Calculations on Cd4S3Se in P3m1 (-1.5% biaxial (0001) strain at constant perpendicular cell length) with B3LYP yield a calculated direct gap Eg,dir of 1.921 eV.
With DFT (PBE), we obtain for BiScO3 in R3c (-1.5% biaxial strain in the (0001) plane, other dimensions held) a calculated direct gap Eg,dir of 3.018 eV.
Calculations on B2 cesium iodide with DFT (PBE) yield a calculated direct gap Eg,dir of 3.766 eV. In the lab, CsI (Pm-3m) shows a band gap of 6.0 eV.
With DFT (r2SCAN), we obtain for Sr2HfZrO6 in P4/mbm (under biaxial strain of +2.4% in the (001) plane) a calculated direct gap Eg,dir of 4.258 eV.
With DFT (PBEsol), we obtain for Sn2HfTiO6 in I4mm a calculated direct gap Eg,dir of 2.130 eV.
Calculations on In2GaAlSe6 in Cm with DFT (PBEsol) yield a calculated direct gap Eg,dir of 0.824 eV.
With PBE+D3(BJ), we obtain for 2H-SnS2 in P-3m1 (-3.6% biaxial strain in the (0001) plane, other dimensions held) a calculated direct gap Eg,dir of 1.891 eV. Measurements on unstrained SnS2 (CdI2 type, P-3m1) find a smallest direct gap of 2.88 eV (single crystal, forbidden direct transitions, optical absorption).
With GW (G0W0 from PBE), we obtain for rock-salt magnesium oxide a calculated direct gap Eg,dir of 7.149 eV. Measurements on it find a band gap of 7.77 eV (rocksalt, 300 K).